Calculated properties

r2SCAN meta-GGA gives Hf2Zr7Rh2 (space group C2/m, No. 12) a states at the Fermi level per eV per atom of its element (Hf 5d) of 0.98, a states at the Fermi level per eV per atom of its element (Zr 4d) of 1.24 and a states at the Fermi level per eV per atom of its element (Rh 4d) of 0.41.
r2SCAN meta-GGA gives Ba6Y3Cu9O20 (space group Pmmm, No. 47) a states at the Fermi level per eV per atom of its element (Ba 5d) of 0.037, a states at the Fermi level per eV per atom of its element (Y 4d) of 0.006, a states at the Fermi level per eV per atom of its element (Cu 3d) of 0.46 and a states at the Fermi level per eV per atom of its element (O 2p) of 0.27.
r2SCAN meta-GGA predicts that Ce2Ir5B2 (space group R-3m, No. 166) has a states at the Fermi level per eV per atom of its element (Ce 5d) of 0.34, a states at the Fermi level per eV per atom of its element (Ce 4f) of 1.15, a states at the Fermi level per eV per atom of its element (Ir 5d) of 0.26 and a states at the Fermi level per eV per atom of its element (B 2p) of 0.15.
r2SCAN meta-GGA predicts that YNi4Zn2 (space group I4/mmm, No. 139) has a states at the Fermi level per eV per atom of its element (Y 4d) of 0.45, a states at the Fermi level per eV per atom of its element (Ni 3d) of 0.77 and a states at the Fermi level per eV per atom of its element (Zn 3d) of 0.017.
r2SCAN meta-GGA gives Sc3Zn3Al (space group Imm2, No. 44) a states at the Fermi level per eV per atom of its element (Sc 3d) of 1.04, a states at the Fermi level per eV per atom of its element (Zn 3d) of 0.015 and a states at the Fermi level per eV per atom of its element (Al 3p) of 0.29.
r2SCAN meta-GGA predicts that Mg2Ag2Al (space group Immm) has a states at the Fermi level per eV per atom of its element (Ag 4d) of 0.040 and a states at the Fermi level per eV per atom of its element (Al 3p) of 0.47.
r2SCAN meta-GGA gives YScAg4 (space group Cmmm, No. 65) a states at the Fermi level per eV per atom of its element (Y 4d) of 0.58, a states at the Fermi level per eV per atom of its element (Sc 3d) of 0.69 and a states at the Fermi level per eV per atom of its element (Ag 4d) of 0.022.
r2SCAN meta-GGA gives Mg8RhCu2 (space group C2/m, No. 12) a states at the Fermi level per eV per atom of its element (Rh 4d) of 0.40 and a states at the Fermi level per eV per atom of its element (Cu 3d) of 0.041.
r2SCAN meta-GGA gives Nb5Rh6Au (space group Immm, No. 71) a states at the Fermi level per eV per atom of its element (Nb 4d) of 0.84, a states at the Fermi level per eV per atom of its element (Rh 4d) of 0.48 and a states at the Fermi level per eV per atom of its element (Au 5d) of 0.19.
r2SCAN meta-GGA predicts that Zr3NbZn2 (space group P4/mmm, No. 123) has a states at the Fermi level per eV per atom of its element (Zr 4d) of 0.97, a states at the Fermi level per eV per atom of its element (Nb 4d) of 1.34 and a states at the Fermi level per eV per atom of its element (Zn 3d) of 0.015.
r2SCAN meta-GGA predicts that ScZr3Pd4 (space group I4/mmm, No. 139) has a states at the Fermi level per eV per atom of its element (Sc 3d) of 0.58, a states at the Fermi level per eV per atom of its element (Zr 4d) of 1.25 and a states at the Fermi level per eV per atom of its element (Pd 4d) of 0.25.
r2SCAN meta-GGA gives Ba2Co5P4 (space group C2/m) a states at the Fermi level per eV per atom of its element (Ba 5d) of 0.26, a states at the Fermi level per eV per atom of its element (Co 3d) of 0.64 and a states at the Fermi level per eV per atom of its element (P 3p) of 0.23.
r2SCAN meta-GGA gives Hf2PtCu3 (space group P4mm, No. 99) a states at the Fermi level per eV per atom of its element (Hf 5d) of 0.55, a states at the Fermi level per eV per atom of its element (Pt 5d) of 0.13 and a states at the Fermi level per eV per atom of its element (Cu 3d) of 0.057.
r2SCAN meta-GGA gives MgCu8In3 (space group R3m, No. 160) a states at the Fermi level per eV per atom of its element (Cu 3d) of 0.11, a states at the Fermi level per eV per atom of its element (In 5s) of 0.069 and a states at the Fermi level per eV per atom of its element (In 5p) of 0.57.
r2SCAN meta-GGA gives Ca2IrPtGe4 (space group Amm2, No. 38) a states at the Fermi level per eV per atom of its element (Ca 3d) of 0.24, a states at the Fermi level per eV per atom of its element (Ir 5d) of 0.45, a states at the Fermi level per eV per atom of its element (Pt 5d) of 0.21, a states at the Fermi level per eV per atom of its element (Ge 4s) of 0.068 and a states at the Fermi level per eV per atom of its element (Ge 4p) of 0.30.
r2SCAN meta-GGA predicts that SrGa2H2 (space group P-3m1, No. 164) has a states at the Fermi level per eV per atom of its element (Sr 4d) of 0.070, a states at the Fermi level per eV per atom of its element (Ga 4s) of 0.001, a states at the Fermi level per eV per atom of its element (Ga 4p) of 0.044 and a states at the Fermi level per eV per atom of its element (H 1s) of 0.002.